First-principles data

PBEsol predicts that InB4P3As2 [R3m] (at 6 GPa) (remark: without LO-TO splitting) has a highest optical phonon frequency at Γ of 791 cm^-1.